First-principles data

substitutional Br at the Ti site 4.6 Å below the Si/Ti-terminated C54-TiSi<sub>2</sub>(131) surface, axis convention a < b < c, Br relaxes away from the substitutional site | RPBE on rescaled rev-vdW-DF2 geometries (remark: the same calculation in rev-vdW-DF2 missed its lab check on pure metals; a host atom moved far off its site; metastable, as a structure with a displaced host atom lies lower) | formation energy of substitutional Br on the Ti site relative to HBr(g) − 1/2 H<sub>2</sub>(g) and Ti(s): 5.86 eV
Sb_Ni in FM Ni(111) (site depth 4.0 Å) | BEEF-vdW on rescaled rev-vdW-DF2 geometries (remark: the same calculation in rev-vdW-DF2 missed its lab check on pure metals) | Sb_Ni defect formation energy with chemical potentials from gas-phase SbH<sub>3</sub> minus 3/2 H<sub>2</sub> for Sb and the ferromagnetic elemental solid for Ni: -1.37 eV